## CaRhBi (No. 62), (110) face, 7.9 Å film
DFT-HSE06 results
density of states within about 0.2 eV of the Fermi level: 0.580 states/eV per atom

## Ta7Nb (No. 139), (100) face, 9.3 Å film
DFT-r2SCAN results
remark: doubtful
density of states within about 0.2 eV of the Fermi level: 1.339 states/eV per atom

## MgLa2Zn (No. 225), (110) face, 13.4 Å film
r²SCAN+D3(BJ)-ATM results
density of states within about 0.2 eV of the Fermi level: 0.947 states/eV per atom

## AlB2-type magnesium diboride, (10-11) face, 12.7 Å film
HSEsol results
density of states within about 0.2 eV of the Fermi level: 0.171 states/eV per atom

## Sr5Mg, (10-10) thin film, about 12 Å thick ({11-20} on the underlying hexagonal axes)
v2-sregTM results
remark: doubtful
density of states within about 0.2 eV of the Fermi level: 1.057 states/eV per atom

## Y2Al3Si2 (C2/m), (001) surface, 6.4 Å film
r²SCAN+SOC results
density of states within about 0.2 eV of the Fermi level: 0.284 states/eV per atom

## Nb5In2 (No. 12)
DFT (LDA) results
density of states within about 0.2 eV of the Fermi level: 0.923 states/eV per atom

## MoSn2O6 (P42/mnm), (001) surface, 4.9 Å film
DFT-r2SCAN results
density of states within about 0.2 eV of the Fermi level: 0.259 states/eV per atom
spin polarisation near the Fermi level: 43.91 %

## Cu3Si, (0001) film, about 8 Å thick
rVV10 results
density of states within about 0.2 eV of the Fermi level: 0.274 states/eV per atom

## FeIr4Zn, (110) film, about 8 Å thick
DFT (LDA) results
remark: not the ground state
density of states within about 0.2 eV of the Fermi level: 1.221 states/eV per atom
spin polarisation near the Fermi level: -0.73 %
largest spin moment on one atom: 2.625 μB

## Sc2ZrN3 (No. 71)
DFT-r2SCAN results
density of states within about 0.2 eV of the Fermi level: 0.185 states/eV per atom

## ZrPd2Zn2, (100) thin film, about 11 Å thick (on the ordered crystal's own axes), with Ni for the outermost Pd
DFT-PBEsol results
density of states within about 0.2 eV of the Fermi level: 0.722 states/eV per atom

## Pd3AuSn6 (R-3m)
r²SCAN+SOC results
density of states within about 0.2 eV of the Fermi level: 0.327 states/eV per atom

## ScPt2In, (110) thin film, about 9 Å thick
DFT-r2SCAN results
density of states within about 0.2 eV of the Fermi level: 0.382 states/eV per atom

## ScTe3 (No. 63)
DFT (LDA) results
density of states within about 0.2 eV of the Fermi level: 0.264 states/eV per atom

## Sc5FeZn4 (No. 123), (110) face, 6.8 Å film
DFT-PBEsol results
density of states within about 0.2 eV of the Fermi level: 1.069 states/eV per atom
spin polarisation near the Fermi level: -14.86 %
largest spin moment on one atom: 1.250 μB